Calculated properties

r²SCAN+U gives MgCrVO4 (Imma, no. 74) a B_0 of 182 GPa.
r²SCAN+U gives CsNiFeF6 (Imma, no. 74) a B_0 of 60 GPa.